Simulation summary

## GaAl3O6 (R3), -1% uniaxial strain along [0001]
WC results
remark: doubtful: it includes the strain energy of another functional's geometry
strain energy: -0.091 meV atom⁻¹

## orthorhombic Na2CrO4
PET-OMat-S (machine-learned potential) results
lowest Γ-point phonon frequency excluding acoustic modes (imaginary reported as negative): 43.83 1/cm